DFT results

intermetallic BaBi₅ (Immm, #71); SevenNet-0 (machine-learned potential) (remark: doubtful: it relaxed to a cell whose proportions differ from the given one's by over 8%); ΔH_f -0.33 eV/atom
triberyllium dinitride (Be₃N₂) (P6₃/mmc, #194), (10-10) surface plane, film thickness 7.4 Å; HSE06; mean nearest-neighbour distance 1.646 Å; extent of the slab's atomic coordinates along the surface normal 6.415 Å; minimum nearest-neighbour distance 1.527 Å
Pt2PdAu9 (P4/mmm), neutral Au vacancy (site 1 of 4), 24-atom cell; HSEsol; density of electronic states g(E) within roughly 0.4 eV on either side of the Fermi level 0.296 states/eV per atom
Mn₂Ir₂Co₂GaSi (P-4m2, #115), Cu replacing Ga (CuGa), 1-in-4 replacement; r2SCAN+rVV10; density of electronic states g(E) within roughly 0.4 eV on either side of the Fermi level 0.458 states/eV per atom; near-E_F spin polarization 33.42 %; M_tot per cell 35.63 Bohr magnetons; maximum local spin moment 3.493 Bohr magnetons
magnesium hafnium zirconium nitride Mg₂HfZrN₄ (P2/m, #10), Y replacing Zr (YZr), 1-in-4 replacement; PBEsol; substitution energy 2.14 eV
intermetallic Sc₄FeZn₃ (P4/mmm, #123), (110) surface plane, film thickness 9.1 Å; HSE06; calculated energy gap 0.00 eV
Y₂TeS (R3m, #160), (11-20) surface plane, film thickness 5.9 Å; r2SCAN; mean nearest-neighbour distance 2.752 Å; extent of the slab's atomic coordinates along the surface normal 4.685 Å; minimum nearest-neighbour distance 2.629 Å
intermetallic MgY₂Sc (P4mm, #99), (110) surface plane, film thickness 9.9 Å; r2SCAN+D3(BJ)-ATM; density of electronic states g(E) within roughly 0.2 eV on either side of the Fermi level 1.551 states/eV per atom